According to optB88-vdW, ordered Mg₀.₅Cd₀.₅As₂ (F222) (remark: doubtful: it includes the strain energy of another functional's geometry) has a ΔE_mix vs. I4122 CdAs₂ and I4122 MgAs₂ of 2.534 meV per atom.